Calculated properties

Formula & Case & Functional & Remark & Result \\
\hline
the aqueous cleavage of the Ti-N bond of Ti(OH)3-NH2 (a cluster model of the oxidised surface of a nitride of Ti) by HF2⁻ & 3 further explicit waters, etchant at 1 mol/L, a path on which the metal first binds the new group & r2SCAN-D4/SMD//B3LYP-D4 & this method missed its lab check; includes the metal's uptake of water; the metal may hold too few waters & relative Gibbs energy of the pre-reactive complex (25 °C, separated reactants as zero) -5.4 kJ mol⁻¹; ΔG of TS1 for Ti-F bond formation at 25 °C with respect to the separate reactants 2.9 kJ mol⁻¹; Gibbs free energy of the first intermediate (bond intact, new non-water ligand on the metal) relative to the separated reactants at 25 °C -42.4 kJ mol⁻¹; ΔG$_{TS2}$ relative to the free reactants (Ti-F bond forming, T = 25 °C) -23.7 kJ mol⁻¹; Gibbs free energy change at 25 °C from the separated reactants to the second intermediate, with the bond intact and a new non-water ligand on the metal center -69.1 kJ mol⁻¹; Gibbs energy ΔG of the Ti–N bond-breaking transition state TS3 at 25 °C referenced to infinitely separated reactants -46.9 kJ mol⁻¹ \\
aqueous cleavage of the Si-O bond of Si(CH2NH2)(OH)2-OSiH3 (a cluster model of a low-k film or a silane's monolayer) by water & model with 3 extra explicit waters, reacting associatively in pure water & r2SCAN-D4/SMD//B3LYP-D4 & this method missed its lab check & relative Gibbs energy of the pre-reactive complex (25 °C, separated reactants as zero) -28.7 kJ mol⁻¹; activation free energy ΔG‡ from the isolated reactants to TS1 at 25 °C (H transfer with formation of the Si-O bond) 23.8 kJ mol⁻¹; ΔG(separated reactants → intermediate adduct) at 25 °C -9.8 kJ mol⁻¹; free energy of the second transition state (Si–O bond breaking) relative to the isolated reactants at 25 °C 14.4 kJ mol⁻¹; Gibbs free energy of the product complex relative to the separated reactants at 25 °C -30.0 kJ mol⁻¹ \\
Si–Si scission by aqueous HF/H$_{3}$O⁺ in Si(SiH$_{3}$)F$_{2}$-SiH$_{3}$ (Si cluster model) & associative route in 1 M pre-associated etchant with 3 extra explicit solvent waters & ωB97M-V/SMD//B3LYP-D4 & this method missed its lab check & relative Gibbs energy of the pre-reactive complex (25 °C, separated reactants as zero) 26.0 kJ mol⁻¹; activation free energy ΔG‡ from the isolated reactants to TS1 at 25 °C (H transfer with formation of the Si-F bond) 41.7 kJ mol⁻¹; ΔG(separated reactants → intermediate adduct) at 25 °C 39.6 kJ mol⁻¹; ΔG‡ measured from the separated reactants at 25 °C (TS2: Si–Si scission and H transfer) 107.1 kJ mol⁻¹; Gibbs free energy of the product complex relative to the separated reactants at 25 °C -102.2 kJ mol⁻¹ \\
HF-mediated Si–N bond scission in the SiBN model cluster Si(OH)$_{3}$-NHBH$_{2}$ in water & 3 additional explicit water molecules, 1 M etchant, associative mechanism & DLPNO-CCSD(T)/CBS//B3LYP-D4 plus ωB97M-V/SMD solvation & this method missed its lab check & relative Gibbs energy of the pre-reactive complex (25 °C, separated reactants as zero) 22.4 kJ mol⁻¹; activation free energy ΔG‡ from the isolated reactants to TS1 at 25 °C (H transfer with formation of the Si-F bond) 65.8 kJ mol⁻¹; ΔG(separated reactants → intermediate adduct) at 25 °C 43.3 kJ mol⁻¹; ΔG(TS2, Si–N cleavage + H transfer) vs. separated reactants at 25 °C 77.2 kJ mol⁻¹; Gibbs free energy of the product complex relative to the separated reactants at 25 °C -45.7 kJ mol⁻¹ \\
Ge-O bond-breaking step in wet etching of GeO$_{2}$ (modeled by the Ge(OGeH$_{3}$)(OH)$_{2}$-OGeH$_{3}$ cluster) by liquid water & model with 3 extra explicit waters, reacting associatively in pure water & PBE0-D3(BJ)/SMD//B3LYP-D4 & this method missed its lab check & relative Gibbs energy of the pre-reactive complex (25 °C, separated reactants as zero) 8.9 kJ mol⁻¹; Gibbs energy change from the separated reactants to the first intermediate (adduct) at 25 °C 34.9 kJ mol⁻¹; ΔG of the second intermediate vs. separated reactants (adduct, 25 °C) 61.0 kJ mol⁻¹; ΔG(INT3, adduct) vs. separated reactants at 25 °C 38.9 kJ mol⁻¹; ΔG(TS4) vs. separated reactants (Ge–O cleavage, 25 °C) 40.2 kJ mol⁻¹; Gibbs free energy of the product complex relative to the separated reactants at 25 °C 12.4 kJ mol⁻¹ \\
aqueous GeF$_{3}$-OGe(OH)$_{3}$ + HF$_{2}$⁻ reaction (Ge–O cleavage, GeO$_{2}$ cluster model) & 3 additional explicit water molecules, 1 M etchant, associative mechanism & r2SCAN-D4/SMD//B3LYP-D4 & this method missed its lab check & relative Gibbs energy of the pre-reactive complex (25 °C, separated reactants as zero) 4.2 kJ mol⁻¹; Gibbs energy change from the separated reactants to the first intermediate (adduct) at 25 °C -68.2 kJ mol⁻¹; ΔG$_{TS2}$ relative to the free reactants (Ge-O bond forming, T = 25 °C) -61.3 kJ mol⁻¹; ΔG of the second intermediate vs. separated reactants (adduct, 25 °C) -96.5 kJ mol⁻¹; G$_{rel}$ of TS3 (breaking Ge···O bond, 3 H transfers, zero at separated reactants, 25 °C) -58.1 kJ mol⁻¹; Gibbs free energy of the product complex relative to the separated reactants at 25 °C -111.5 kJ mol⁻¹ \\
splitting of Ge(OGeH$_{3}$)(OH)$_{2}$-OGeH$_{3}$ (GeO$_{2}$ model cluster) at the Ge–O bond by H$_{2}$O$_{2}$ (its O–O bond remaining unbroken) under aqueous conditions & 3 additional explicit water molecules, 1 M etchant, associative mechanism & ωB97M-V/C-PCM//B3LYP-D4 & this method missed its lab check & relative Gibbs energy of the pre-reactive complex (25 °C, separated reactants as zero) 27.6 kJ mol⁻¹; first transition-state Gibbs energy referenced to infinitely separated reactants (germanium–oxygen bond formation and 3 hydrogen transfers, 25 °C) 79.8 kJ mol⁻¹; Gibbs energy change from the separated reactants to the first intermediate (adduct) at 25 °C 30.1 kJ mol⁻¹; ΔG of the second intermediate vs. separated reactants (adduct, 25 °C) 36.1 kJ mol⁻¹; free energy of the second transition state (Ge–O bond breaking) relative to the isolated reactants at 25 °C 41.8 kJ mol⁻¹; Gibbs free energy of the product complex relative to the separated reactants at 25 °C 41.8 kJ mol⁻¹ \\
aqueous Si(OH)$_{3}$-SnH$_{3}$ + OH⁻ reaction (Si–Sn cleavage, SiGeSn cluster model) & 3 additional explicit water molecules, 1 M etchant, associative mechanism & LC-ωPBE-D3(BJ)/SMD//B3LYP-D4 & this method missed its lab check & relative Gibbs energy of the pre-reactive complex (25 °C, separated reactants as zero) -9.3 kJ mol⁻¹; activation free energy ΔG‡ from the isolated reactants to TS1 at 25 °C (H transfer with formation of the Si-O bond) 42.7 kJ mol⁻¹; Gibbs energy change from the separated reactants to the first intermediate (adduct) at 25 °C 16.3 kJ mol⁻¹; free energy of the second transition state (Si–Sn bond breaking) relative to the isolated reactants at 25 °C 43.5 kJ mol⁻¹; ΔG of the second intermediate vs. separated reactants (bond broken, new group bound to the center, 25 °C) -55.3 kJ mol⁻¹; Gibbs energy ΔG of transition state 3 (hydrogen transfer step) with respect to infinitely separated reactants at 25 °C -21.3 kJ mol⁻¹ \\
aqueous cleavage of the Si-O bond of Si(CH3)3-OSiH3 (a cluster model of a low-k organosilicate) by water (helped by NH4⁺) & 3 additional explicit water molecules, 1 M etchant, direct pathway without adduct formation & ωB97M-V/SMD//B3LYP-D4 & this method missed its lab check & relative Gibbs energy of the pre-reactive complex (25 °C, separated reactants as zero) 30.8 kJ mol⁻¹; Gibbs energy of the transition state relative to the separated reactants (Si-O forms, Si-O breaks and H transfer, 25 °C) 120.0 kJ/mol; Gibbs free energy of the product complex relative to the separated reactants at 25 °C 40.5 kJ mol⁻¹ \\
aqueous SiH$_{2}$(OH)-Ge(GeH$_{3}$)$_{3}$ + HF$_{2}$⁻ reaction (Si–Ge cleavage, SiGe cluster model) & 3 additional explicit water molecules, 1 M etchant, associative mechanism & ωB97M-V/C-PCM//B3LYP-D4 & this method missed its lab check & relative Gibbs energy of the pre-reactive complex (25 °C, separated reactants as zero) 28.4 kJ mol⁻¹; first transition-state Gibbs energy referenced to infinitely separated reactants (silicon–fluorine bond formation and 2 hydrogen transfers, 25 °C) 59.5 kJ mol⁻¹; Gibbs energy change from the separated reactants to the first intermediate (adduct) at 25 °C 25.6 kJ mol⁻¹; ΔG of the second intermediate vs. separated reactants (bond broken, new group bound to the center, 25 °C) -1.9 kJ mol⁻¹; Gibbs energy ΔG of transition state 3 (hydrogen transfer step) with respect to infinitely separated reactants at 25 °C 6.8 kJ mol⁻¹; Gibbs free energy of the product complex relative to the separated reactants at 25 °C -71.4 kJ mol⁻¹ \\
aqueous cleavage of the Si-O bond of Si(OH)-O at a bridgehead of the cage Si(OSiH2O)3SiH (a cluster model of SiO2) by acid hydrolysis with H3O⁺ & 3 additional explicit water molecules, 1 M etchant, associative mechanism & r2SCAN-D4/SMD//B3LYP-D4 & this method missed its lab check; probably too high, as the hydronium must stay beside the bond & relative Gibbs energy of the pre-reactive complex (25 °C, separated reactants as zero) 37.4 kJ mol⁻¹; activation free energy ΔG‡ from the isolated reactants to TS1 at 25 °C (H transfer with formation of the Si-O bond) 83.6 kJ mol⁻¹; Gibbs energy change from the separated reactants to the first intermediate (adduct) at 25 °C 79.4 kJ mol⁻¹; TS2 free energy referenced to the free reactants (H-transfer step, T = 25 °C) 85.7 kJ mol⁻¹; ΔG of the second intermediate vs. separated reactants (adduct, 25 °C) 83.2 kJ mol⁻¹; ΔG(isolated reactants → TS3) at 25 °C with Si-O bond breaking and H transfer in TS3 88.0 kJ mol⁻¹ \\
wet-chemical oxidation of the Ge-H bond in Ge(GeH$_{3}$)(OH)$_{2}$-H (cluster model for Ge) with an aqueous H$_{2}$O$_{2}$ solution & +3 explicit H2O, 1 M etchant, 1-step oxidation & r2SCAN-D4/SMD//B3LYP-D4 & this method missed its lab check & relative Gibbs energy of the pre-reactive complex (25 °C, separated reactants as zero) 10.7 kJ mol⁻¹; ΔG(separated reactants → TS) at 25 °C with Ge–O/H–O forming, Ge–H/O–O breaking and 4 H transferring 82.2 kJ mol⁻¹; Gibbs free energy of the product complex relative to the separated reactants at 25 °C -365.5 kJ mol⁻¹ \\
the aqueous cleavage of the Si-N bond of Si(OH)3-NH2 (a cluster model of silicon nitride) by water (helped by HF) & 3 further explicit waters, etchant at 1 mol/L, associative path & DLPNO-CCSD(T)/CBS//B3LYP-D4 plus ωB97M-V/SMD solvation & this method missed its lab check & relative Gibbs energy of the pre-reactive complex (25 °C, separated reactants as zero) 7.9 kJ mol⁻¹; ΔG of TS1 for Si-O bond formation at 25 °C with respect to the separate reactants 21.1 kJ mol⁻¹; ΔG(separated reactants → intermediate adduct) at 25 °C 1.6 kJ mol⁻¹; ΔG(TS2, Si–N cleavage + H transfer) vs. separated reactants at 25 °C 10.6 kJ mol⁻¹; Gibbs free energy of the product complex relative to the separated reactants at 25 °C -56.1 kJ mol⁻¹ \\
oxidation of the Si–H bond in the SiGeSn cluster model Si(SiH$_{3}$)(SnH$_{3}$)(OH)–H by HO$_{2}$⁻ in water & with 3 extra water molecules treated explicitly, 1 mol L⁻¹ etchant, oxidation via a multistep mechanism & ωB97M-V/SMD//B3LYP-D4 & this method missed its lab check & relative Gibbs energy of the pre-reactive complex (25 °C, separated reactants as zero) -8.2 kJ mol⁻¹; ΔG of TS1 for Si-O bond formation at 25 °C with respect to the separate reactants 19.8 kJ mol⁻¹; ΔG(separated reactants → intermediate adduct) at 25 °C -0.1 kJ mol⁻¹; Gibbs free energy of the product complex relative to the separated reactants at 25 °C -449.4 kJ mol⁻¹ \\
HF-mediated Si–N bond scission in the SiCN model cluster Si(NH$_{2}$)$_{3}$-N(CH$_{3}$)SiH$_{3}$ in water & 3 additional explicit water molecules, 1 M etchant, associative mechanism & PBE0-D3(BJ)/SMD//B3LYP-D4 & this method missed its lab check & relative Gibbs energy of the pre-reactive complex (25 °C, separated reactants as zero) -9.6 kJ mol⁻¹; ΔG of TS1 for Si-F bond formation at 25 °C with respect to the separate reactants 17.0 kJ mol⁻¹; Gibbs energy change from the separated reactants to the first intermediate (adduct) at 25 °C -37.1 kJ mol⁻¹; ΔG of the second intermediate vs. separated reactants (adduct, 25 °C) 3.1 kJ mol⁻¹; Gibbs energy ΔG of transition state 3 (hydrogen transfer step) with respect to infinitely separated reactants at 25 °C 6.2 kJ mol⁻¹; ΔG(INT3, adduct) vs. separated reactants at 25 °C -10.5 kJ mol⁻¹ \\
aqueous cleavage of the Ge-Ge bond of GeH3-GeH3 (a cluster model of germanium) by water & pure water, 3 explicit water molecules added, direct reaction, no adduct formed & r2SCAN-D4/SMD//B3LYP-D4 & this method missed its lab check & relative Gibbs energy of the pre-reactive complex (25 °C, separated reactants as zero) 21.4 kJ mol⁻¹; G$_{rel}$ of the intermediate after bond scission and attachment of a new group to the center (25 °C, reference: separated reactants) 137.5 kJ mol⁻¹; TS2 free energy referenced to the free reactants (H-transfer step, T = 25 °C) 139.2 kJ mol⁻¹; Gibbs free energy of the product complex relative to the separated reactants at 25 °C 35.2 kJ mol⁻¹ \\
breaking of the silicon-silicon bond in Si(SiH$_{3}$)F$_{2}$-SiH$_{3}$ (a molecular model of silicon) by HF under aqueous conditions & 2 additional explicit water molecules, 1 M etchant, associative mechanism & ωB97M-V/SMD//B3LYP-D4 & this method missed its lab check & relative Gibbs energy of the pre-reactive complex (25 °C, separated reactants as zero) 23.9 kJ mol⁻¹; activation free energy ΔG‡ from the isolated reactants to TS1 at 25 °C (H transfer with formation of the Si-F bond) 29.8 kJ mol⁻¹; ΔG(separated reactants → intermediate adduct) at 25 °C 26.9 kJ mol⁻¹; ΔG‡ measured from the separated reactants at 25 °C (TS2: Si–Si scission and H transfer) 89.2 kJ mol⁻¹; Gibbs free energy of the product complex relative to the separated reactants at 25 °C -103.4 kJ mol⁻¹ \\
the aqueous cleavage of the Ta-O bond of TaO(OH)2-OTaO(OH)2 (a cluster model of Ta2O5) by HF & 3 further explicit waters, etchant at 1 mol/L, a path on which the metal first binds the new group & LC-ωPBE-D3(BJ)/SMD//B3LYP-D4 & this method missed its lab check; includes the metal's uptake of water; the metal may hold too few waters; forms with a further bridge, which can be much lower, were left out & relative Gibbs energy of the pre-reactive complex (25 °C, separated reactants as zero) -43.5 kJ mol⁻¹; ΔG of TS1 for Ta-F bond formation at 25 °C with respect to the separate reactants -21.7 kJ mol⁻¹; Gibbs free energy of the first intermediate (bond intact, new non-water ligand on the metal) relative to the separated reactants at 25 °C -132.9 kJ mol⁻¹; free energy of the second transition state (2 hydrogen transfers) with respect to the isolated reactants at 25 °C -58.4 kJ mol⁻¹; Gibbs free energy change at 25 °C from the separated reactants to the second intermediate, with the bond intact and a new non-water ligand on the metal center -103.3 kJ mol⁻¹; Gibbs energy ΔG of the Ta–O bond-breaking transition state TS3 at 25 °C referenced to infinitely separated reactants -34.8 kJ mol⁻¹ \\
the aqueous oxidation of the Si-C bond of Si(OH)3-CH2SiH3 (a cluster model of SiC or SiCO) by H2O2 with F⁻ & 3 further explicit waters, etchant at 1 mol/L, its parts already together, multistep oxidation & PBE0-D3(BJ)/SMD//B3LYP-D4 & this method missed its lab check & relative Gibbs energy of the pre-reactive complex (25 °C, separated reactants as zero) -3.4 kJ mol⁻¹; ΔG(separated reactants → intermediate adduct) at 25 °C 69.2 kJ mol⁻¹; Gibbs energy of the second transition state relative to the separated reactants (C-O forms, Si-C breaks, O-O breaks and H transfer, 25 °C) 144.2 kJ/mol; Gibbs free energy of the product complex relative to the separated reactants at 25 °C -300.7 kJ mol⁻¹ \\
bond-cleaving attack of F⁻ in water on the Ge–N bond of Ge(OH)$_{3}$-NH$_{2}$ (a model cluster for an oxidized Ge nitride surface) & 3 additional explicit water molecules, 1 M etchant, associative mechanism & r2SCAN-D4/SMD//B3LYP-D4 & this method missed its lab check & relative Gibbs energy of the pre-reactive complex (25 °C, separated reactants as zero) 7.8 kJ mol⁻¹; ΔG of TS1 for Ge-F bond formation at 25 °C with respect to the separate reactants 21.5 kJ mol⁻¹; Gibbs energy change from the separated reactants to the first intermediate (adduct) at 25 °C 4.1 kJ mol⁻¹; TS2 free energy referenced to the free reactants (H-transfer step, T = 25 °C) 18.2 kJ mol⁻¹; ΔG of the second intermediate vs. separated reactants (adduct, 25 °C) 12.4 kJ mol⁻¹; Gibbs energy ΔG of transition state 3 (hydrogen transfer step) with respect to infinitely separated reactants at 25 °C 10.9 kJ mol⁻¹ \\
aqueous-phase oxidation by peroxyacetic acid of the Si-Si bond in silicon modeled as a Si(OH)$_{3}$-SiH$_{3}$ cluster & with 3 extra water molecules treated explicitly, 1 mol L⁻¹ etchant, oxidation via a multistep mechanism & ωB97M-V/C-PCM//B3LYP-D4 & this method missed its lab check & relative Gibbs energy of the pre-reactive complex (25 °C, separated reactants as zero) 19.8 kJ mol⁻¹; ΔG of TS1 for Si-O bond formation at 25 °C with respect to the separate reactants 87.0 kJ mol⁻¹; ΔG(separated reactants → intermediate adduct) at 25 °C 67.4 kJ mol⁻¹; free energy of the second transition state (formation of the Si-O bond with cleavage of the Si-Si and O-O bonds) with respect to the isolated reactants at 25 °C 80.9 kJ mol⁻¹; Gibbs free energy of the product complex relative to the separated reactants at 25 °C -539.1 kJ mol⁻¹ \\
the aqueous oxidation of the Ge-Sn bond of GeH3-SnH3 (a cluster model of GeSn) by HO2⁻ & 3 further explicit waters, etchant at 1 mol/L, one-step oxidation & ωB97M-V/SMD//B3LYP-D4 & this method missed its lab check & relative Gibbs energy of the pre-reactive complex (25 °C, separated reactants as zero) 18.5 kJ mol⁻¹; Gibbs energy of the transition state relative to the separated reactants (Ge-O forms, Sn-O forms, Ge-Sn breaks, O-O breaks and H transfer, 25 °C) 107.5 kJ/mol; Gibbs free energy of the product complex relative to the separated reactants at 25 °C -323.5 kJ mol⁻¹ \\
Si–N bond cleavage by F⁻ in the silicon nitride cluster model Si(NH$_{2}$)$_{2}$(OH)-NH$_{2}$ in aqueous solution & 3 additional explicit water molecules, 1 M etchant, associative mechanism & ωB97M-V/SMD//B3LYP-D4 & this method missed its lab check & relative Gibbs energy of the pre-reactive complex (25 °C, separated reactants as zero) 17.4 kJ mol⁻¹; ΔG of TS1 for Si-F bond formation at 25 °C with respect to the separate reactants 59.7 kJ mol⁻¹; Gibbs energy change from the separated reactants to the first intermediate (adduct) at 25 °C 42.5 kJ mol⁻¹; TS2 free energy referenced to the free reactants (H-transfer step, T = 25 °C) 49.8 kJ mol⁻¹; ΔG of the second intermediate vs. separated reactants (adduct, 25 °C) 35.3 kJ mol⁻¹; ΔG(isolated reactants → TS3) at 25 °C with Si-N bond breaking and H transfer in TS3 38.7 kJ mol⁻¹ \\
the aqueous cleavage of the Si-F bond of SiH(SiH3)2-F (a cluster model of silicon after a halogen's etch) by water (helped by HF) & 3 further explicit waters, etchant at 1 mol/L, direct path with no adduct & DLPNO-CCSD(T)/CBS//B3LYP-D4 plus ωB97M-V/SMD solvation & this method missed its lab check & relative Gibbs energy of the pre-reactive complex (25 °C, separated reactants as zero) 33.6 kJ mol⁻¹; free-energy barrier from the separated reactants at 25 °C for forming Si–O and breaking Si–F with 5 H transfers 85.7 kJ mol⁻¹; Gibbs free energy of the product complex relative to the separated reactants at 25 °C 59.4 kJ mol⁻¹ \\
aqueous cleavage of the Ge-Si bond of Ge(OSiH3)2(SiH3)-SiH3 (a cluster model of SiGe under its native oxide) by water & pure water, 3 explicit water molecules added, direct reaction, no adduct formed & ωB97M-V/SMD//B3LYP-D4 & this method missed its lab check & relative Gibbs energy of the pre-reactive complex (25 °C, separated reactants as zero) 21.4 kJ mol⁻¹; G$_{rel}$(TS1) for Ge-O formation, Ge-Si scission and H transfer (T = 25 °C, separated reactants = 0) 157.9 kJ mol⁻¹; G$_{rel}$ of the intermediate after bond scission and attachment of a new group to the center (25 °C, reference: separated reactants) 154.2 kJ mol⁻¹; Gibbs free energy of the product complex relative to the separated reactants at 25 °C -8.4 kJ mol⁻¹ \\
Si–N bond cleavage by F⁻ in the silicon nitride cluster model Si(NHSiH$_{3}$)(NH$_{2}$)$_{2}$-NHSiH$_{3}$ in aqueous solution & 3 additional explicit water molecules, 1 M etchant, associative mechanism & ωB97M-V/C-PCM//B3LYP-D4 & this method missed its lab check & relative Gibbs energy of the pre-reactive complex (25 °C, separated reactants as zero) 32.1 kJ mol⁻¹; ΔG of TS1 for Si-F bond formation at 25 °C with respect to the separate reactants 56.0 kJ mol⁻¹; Gibbs energy change from the separated reactants to the first intermediate (adduct) at 25 °C 40.3 kJ mol⁻¹; ΔG of the second intermediate vs. separated reactants (adduct, 25 °C) 72.4 kJ mol⁻¹; Gibbs energy ΔG of the Si–N bond-breaking transition state TS3 at 25 °C referenced to infinitely separated reactants 81.9 kJ mol⁻¹; Gibbs free energy of the product complex relative to the separated reactants at 25 °C 9.3 kJ mol⁻¹ \\
the aqueous cleavage of the P-O bond of [PH(O)(OH)-OPH(O)2]⁻ by water & 3 further explicit waters, in pure water, direct path with no adduct & ωB97M-V/C-PCM//B3LYP-D4 & this method missed its lab check & relative Gibbs energy of the pre-reactive complex (25 °C, separated reactants as zero) 5.4 kJ mol⁻¹; Gibbs energy of the transition state relative to the separated reactants (P-O forms, P-O breaks and H transfer, 25 °C) 98.3 kJ/mol; Gibbs free energy of the product complex relative to the separated reactants at 25 °C -21.2 kJ mol⁻¹ \\
wet-etch step in which aqueous OH⁻ cleaves the SiC or SiCO model cluster Si(OH)$_{3}$-CH$_{2}$SiH$_{3}$ at the Si-C bond & no further explicit waters, etchant at 1 mol/L, associative path & r2SCAN-D4/SMD//B3LYP-D4 & this method missed its lab check; with so few waters the separated reactants lie too high, so the etchant seems too reactive & relative Gibbs energy of the pre-reactive complex (25 °C, separated reactants as zero) -54.3 kJ mol⁻¹; ΔG of TS1 for Si-O bond formation at 25 °C with respect to the separate reactants 6.4 kJ mol⁻¹; ΔG(separated reactants → intermediate adduct) at 25 °C -22.5 kJ mol⁻¹; ΔG of TS2 vs. separated reactants (Si–C cleavage + H transfer, 25 °C) 27.3 kJ mol⁻¹; Gibbs free energy of the product complex relative to the separated reactants at 25 °C -124.8 kJ mol⁻¹ \\
aqueous In(OH)$_{2}$(H$_{2}$O)-NHIn(OH)$_{2}$(H$_{2}$O) + HF$_{2}$⁻ reaction (In–N cleavage, InN cluster model) & 3 extra explicit H2O, [etchant] = 1 M, incoming ligand coordinates to the metal first & LC-ωPBE-D3(BJ)/SMD//B3LYP-D4 & this method missed its lab check; includes the metal's uptake of water; the metal may hold too few waters; forms with a further bridge, which can be much lower, were left out & relative Gibbs energy of the pre-reactive complex (25 °C, separated reactants as zero) -31.6 kJ mol⁻¹; ΔG of TS1 for In-F bond formation at 25 °C with respect to the separate reactants -9.2 kJ mol⁻¹; Gibbs free energy of the first intermediate (bond intact, new non-water ligand on the metal) relative to the separated reactants at 25 °C -47.5 kJ mol⁻¹; ΔG$_{TS2}$ relative to the free reactants (In-F bond forming, T = 25 °C) -2.6 kJ mol⁻¹; Gibbs free energy change at 25 °C from the separated reactants to the second intermediate, with the bond intact and a new non-water ligand on the metal center -56.7 kJ mol⁻¹; Gibbs energy ΔG of the In–N bond-breaking transition state TS3 at 25 °C referenced to infinitely separated reactants 17.1 kJ mol⁻¹ \\
the aqueous cleavage of the Si-N bond of SiF3-NHSiH3 (a cluster model of silicon nitride) by water & 3 further explicit waters, in pure water, associative path & PBE0-D3(BJ)/SMD//B3LYP-D4 & this method missed its lab check & relative Gibbs energy of the pre-reactive complex (25 °C, separated reactants as zero) 16.9 kJ mol⁻¹; ΔG of TS1 for Si-O bond formation at 25 °C with respect to the separate reactants 29.3 kJ mol⁻¹; Gibbs energy change from the separated reactants to the first intermediate (adduct) at 25 °C 4.3 kJ mol⁻¹; ΔG of the second intermediate vs. separated reactants (adduct, 25 °C) 9.9 kJ mol⁻¹; Gibbs energy ΔG of transition state 3 (hydrogen transfer step) with respect to infinitely separated reactants at 25 °C 8.2 kJ mol⁻¹; ΔG(INT3, adduct) vs. separated reactants at 25 °C -16.9 kJ mol⁻¹ \\
cleavage of the Ge–H bond in the germanium cluster model GeH(GeH$_{3}$)(OH)–H by HF in aqueous solution & 3 additional explicit water molecules, 1 M etchant, direct pathway without adduct formation & ωB97M-V/C-PCM//B3LYP-D4 & this method missed its lab check & relative Gibbs energy of the pre-reactive complex (25 °C, separated reactants as zero) 22.7 kJ mol⁻¹; G(TS) − ΣG(isolated reactants) at 25 °C for Ge–F formation and Ge–H scission with transfer of 4 H 126.0 kJ mol⁻¹; Gibbs free energy of the product complex relative to the separated reactants at 25 °C -11.3 kJ mol⁻¹ \\
aqueous cleavage of the B-O bond of [B(OH)2(OOH)-OH]⁻ by H2O2 (keeping its O-O bond) & microsolvated by 3 additional H2O, c(etchant) = 1 mol/L, dissociative path & LC-ωPBE-D3(BJ)/SMD//B3LYP-D4 & this method missed its lab check & relative Gibbs energy of the pre-reactive complex (25 °C, separated reactants as zero) 14.3 kJ mol⁻¹; Gibbs energy of the first transition state relative to the separated reactants (B-O breaks and H transfer, 25 °C) 73.6 kJ/mol; free-energy change at 25 °C from the separated reactants to the intermediate with the bond broken and the site left vacant 35.9 kJ mol⁻¹; ΔG$_{TS2}$ relative to the free reactants (B-O bond forming, T = 25 °C) 63.8 kJ mol⁻¹; Gibbs free energy of the product complex relative to the separated reactants at 25 °C 10.6 kJ mol⁻¹ \\